crystal, symmetry, case, method, remark, result
monoclinic ZrO2, P21/c, "interstitial C, net spin 0 μB at charge +2 and 1 μB at charge +1", HSE06, one charge is never the lowest (negative U); the host also self-traps holes; such energies were too low in their lab check, "vertical transition energy for radiative hole capture, initial charge state +1 2.08 eV; vertical photoionization energy for hole emission from charge state +2 4.95 eV"
m-hafnium oxide, -, "nearest-neighbor H_i–W_Hf pair, net spin 0 μB at charge +3 and 1 μB at charge +2", DD-r2SCAN, the pair isn't bound at some charges; the host also self-traps holes; such values missed their lab check, "vertical transition energy for radiative hole capture, initial charge state +2 2.01 eV; vertical photoionization energy for hole emission from charge state +3 3.92 eV"
diamond cubic silicon, -, "nearest-neighbor Zn_Si–S_Si pair, net spin 1 μB at charge +1 and 0 μB at charge 0", HSE06, such energies were too low in their lab check, vertical photoluminescence energy for electron capture at charge +1 0.96 eV; vertical photoionization energy for hole emission from charge state +1 0.18 eV
4H-SiC, P63mc, "Al on C's site, on the quasi-cubic site of C, net spin 1 μB at charge +2 and 2 μB at charge +1, in a metastable form at charge +1", r²SCAN, the same atoms are lower as another defect; a lower electronic state was found; the spin is unsure; such energies were too low in their lab check, "vertical photoluminescence energy for electron capture at charge +2 0.99 eV; vertical optical transition energy for electron ionization at q = +1 2.54 eV; vertical transition energy for radiative hole capture, initial charge state +1 0.07 eV; vertical photoionization energy for hole emission from charge state +2 1.61 eV"
diamond (carbon), -, "nearest-neighbor H_i–B_C pair, net spin 1 μB at charge -1 and 0 μB at charge -2", HISS, the pair isn't bound at some charges; such values missed their lab check, "vertical photoluminescence energy for electron capture at charge -1 0.24 eV; vertical optical transition energy for electron ionization at q = -2 0.62 eV; vertical transition energy for radiative hole capture, initial charge state -2 5.40 eV; vertical photoionization energy for hole emission from charge state -1 5.78 eV"